Computed values

SiO2 on Si(110), Si atom (bonded to 1 H at 1.65 Å and 4 Si at 2.34 to 2.53 Å; bonded to the added H; 4.5 Å into the Si from the interface) at interstitial H (charge -1; 4.5 Å into the Si from the interface) in a stack
functional: PBEsol ΔSCF on HSE06 geometries
remark: atoms' shifts narrowly missed their lab check; one small model of the interface; the frozen core made Si's shifts 12% too large in test molecules
core-level Si 2p binding-energy shift (relative to the same atom without the defect): -0.46 eV
initial-state part of the Si 2p shift (relative to the same atom without the defect): -0.48 eV
final-state (screening) part of the Si 2p shift (relative to the same atom without the defect): 0.02 eV